At the SevenNet-0 (machine-learned potential) level, V_{Pd}× (12-fold site) in CoPd₅As [P4/mmm, #123] (28-atom supercell, referenced to the pure elements) shows a formation energy of 1.33 eV.
At the SevenNet-l3i5 (machine-learned potential) level, V_{F}× in α-GaF₃ (F-rich limit, 32-atom supercell) shows a formation energy of 4.62 eV.
At the PET-MAD-S 1.6+D3(BJ) (machine-learned potential) level, V_{Zn}× (site 1 of 2) in MgHg₃Zn₂Te₆ [P3m1, #156] (36-atom supercell, referenced to the pure elements) shows a formation energy of 2.60 eV.
According to HSE06, Au_{Ag}× in Au₄AgZn₂Al [R-3m, #166] (32-atom supercell, referenced to the pure elements) (remark: doubtful: it includes the strain energy of another functional's geometry) has a formation energy of 0.06 eV.
At the r²SCAN+rVV10 level, a neutral Ni vacancy (site 2 of 2) in Ni6InSb [P-6m2] (24-atom cell, from the pure elements) shows a formation energy of 0.71 eV.
According to optB88-vdW, a neutral Sr vacancy (4-fold site) in Sr5BiAs2 [I4/mcm] (32-atom cell, from the pure elements) (remark: doubtful: it includes the strain energy of another functional's geometry) has a formation energy of 1.54 eV.
At the LDA level, Hᵢ× in CaMgSb₂ [Pmmn, #59] (32-atom supercell, referenced to the pure elements) (remark: doubtful: it includes the strain energy of another functional's geometry) shows a formation energy of 0.42 eV.
At the vdW-DF3-opt1 level, Sᵢ× in HgZn₂SSe₂ [I-4m2, #119] (30-atom supercell, referenced to the pure elements) (remark: doubtful: it includes the strain energy of another functional's geometry) shows a formation energy of 0.92 eV.
At the PBEsol level, Bᵢ× in HfCuAl₅ [P4/mmm, #123] (28-atom supercell, referenced to the pure elements) shows a formation energy of 1.13 eV.
At the BLYP level, In_{Sc}× (site 2 of 2) in Sc₂InAl₂N₅ [Imm2, #44] (50-atom supercell, referenced to the pure elements) (remark: doubtful: it includes the strain energy of another functional's geometry) shows a formation energy of 5.97 eV.
According to LDA, a neutral Ga vacancy (site 3 of 4) in In2Ga2SSe3 [P1] (32-atom cell, from the pure elements) (remark: doubtful: it includes the strain energy of another functional's geometry) has a formation energy of 2.32 eV.
According to r2SCAN, V_{F}× in RaCdSbF [P4/nmm, #129] (32-atom supercell, referenced to the pure elements) has a formation energy of 6.18 eV.